Calculated properties

[GLLB-SC] TiLi4O4 (Cmcm, no. 63) (remark: doubtful): directionally averaged hole effective mass (harmonic mean) = 2.533 mₑ
[PBE+D3] SiO2 (P6322, no. 182), -0.75% biaxial strain in the (11-20) plane: directionally averaged hole effective mass (harmonic mean) = 1.716 mₑ
[RPBE] hexagonal diamond (C): directionally averaged hole effective mass (harmonic mean) = 0.456 mₑ [experiment: C (diamond, Fd-3m): hole mass = 1.1 m_e (300 K)]
[PBEsol] InAlP2 (R3m), on the lattice of GaAlP2: directionally averaged hole effective mass (harmonic mean) = 0.290 mₑ
[r2SCAN] Sn2Zn2GeO8 (C2/m, no. 12), on the lattice of Cd2Sn2GeO8 (remark: doubtful): directionally averaged hole effective mass (harmonic mean) = 1.697 mₑ
[PBE] BiMn2Cl (P-6m2, no. 187) (remark: doubtful: the gap is so narrow that the bands may be inverted): directionally averaged hole effective mass (harmonic mean) = 0.483 mₑ
[TPSS] GaYO3 (C2/m, no. 12) (remark: doubtful): directionally averaged hole effective mass (harmonic mean) = 1.982 mₑ
[PBEsol] ZrAl2BaO6 (I-42m, no. 121): directionally averaged hole effective mass (harmonic mean) = 0.971 mₑ